With r2SCAN+rVV10, we obtain for KLu2AuO4 in P-3m1 a magnetic moment of 0.00 μB/atom.
Calculations on AgLuTe2 in R3m with HSE06 hybrid DFT yield a magnetic moment of 0.00 μB/atom.
Calculations on GdBCO (Ba2GdCu3O7) with r2SCAN meta-GGA yield a magnetic moment of 0.00 μB/atom.
Calculations on calcite-type AlBO3 in R-3c with r2SCAN+D4 yield a magnetic moment of 0.00 μB/atom.
With r2SCAN+U, we obtain for Ni6MnO7 in R-3m a magnetic moment of 0.00 μB/atom.
Calculations on Pr3Sm2Au4 in P63/mcm with r2SCAN meta-GGA (remark: 4f moments left out) yield a magnetic moment of 0.00 μB/atom.
Calculations on CrRuO4 in P-421m with r2SCAN+U yield a magnetic moment of 0.00 μB/atom.
With r2SCAN+rVV10, we obtain for SmOCl in P4/nmm (remark: 4f moments left out) a magnetic moment of 0.00 μB/atom.